rutile GeO2 in P42/mnm was studied in DFT-PBE, where its theoretical bandgap energy equals 1.58 eV. Experiment gives GeO2 (P42/mnm) a band gap of 4.68 eV (rutile).
Within DFT (LDA), B8P7N in P3m1 (remark: doubtful: it includes the strain energy of another functional's geometry) is found to have an E_form of -0.44 eV per atom.
Within DFT-PBEsol, SiGe in P-6m2 (-2.4% biaxial strain in the (10-10) plane) is found to have a polycrystalline transverse sound velocity of 3.590 km s⁻¹ and a ΘD (elastic) of 434.5 K.
Within PBE0, AlBP2 in P-4m2 (+2% uniaxial strain along [100]) is found to have a theoretical Eg^dir of 2.066 eV.
LuTiRu2 in Fm-3m was studied in DFT (LDA), where its bulk elastic modulus equals 196 GPa.
Within optB86b-vdW, A15 V3Ge in Pm-3n is found to have a D(E) averaged from about 0.2 eV below to about 0.2 eV above EF of 1.476 states/eV per atom.
Within DFT-PBEsol, CdSc in Pm-3m, cubic (in the AgCd lattice) is found to have a D(E) averaged from about 0.2 eV below to about 0.2 eV above EF of 1.125 states/eV per atom, a Fermi velocity averaged over the Fermi surface of 3.074 10⁵ m/s, an unscreened plasma energy averaged over polarisation directions of 4.350 eV and a bulk resistivity × MFP, directional mean of 9.959 10⁻¹⁶ Ω m².
B2 ZnAu (+1.6% equibiaxial strain in (001)) was studied in DFT-PBEsol (remark: doubtful), where its strain energy equals -0.152 meV atom⁻¹.
α-Sn (at 0.5 gigapascals) was studied in DFT-PBE, where its D(E) averaged from about 0.2 eV below to about 0.2 eV above EF equals 0.079 states/eV per atom.
Within DFT-r2SCAN, Ta3InC in Pm-3m is found to have an average volume per atom of 16.2 A^3/atom.
PtSc in Pm-3m, cubic (in the ScRu lattice) was studied in DFT-PBE, where its D(E) averaged from about 0.2 eV below to about 0.2 eV above EF equals 0.594 states/eV per atom and its Fermi velocity averaged over the Fermi surface equals 7.518 10⁵ m/s.
Within GLLB-SC, AgNO₃ in R-3c, rhombohedral is found to have a reciprocal of the direction-averaged inverse hole effective mass of 2.371 m₀.
WVCP in R3m, rhombohedral was studied in PET-MAD-S 1.6 (machine-learned potential), where its VRH shear modulus G equals 105.2 GPa, its Young's modulus (Voigt–Reuss–Hill average) equals 275.9 GPa, its C11 equals 368.9 GPa, its C12 equals 178.1 GPa, its C13 equals 177.2 GPa and its C33 equals 397.3 GPa.
C in Fd-3m, cubic was studied in DFT-PBEsol, where its theoretical Eg^dir equals 5.580 eV. When it is measured, the smallest direct gap is 7.3 eV (diamond, 298 K).
GaAs (at 4 gigapascals) was studied in DFT-r2SCAN, where its theoretical Eg^dir equals 1.335 eV. In the lab, GaAs (sphalerite, F-43m) at ambient pressure shows a band gap of 1.43 eV (at Γ).
cubic BAs (at 7.5 gigapascals) was studied in GLLB-SC, where its conduction-band effective mass equals 0.29 m₀.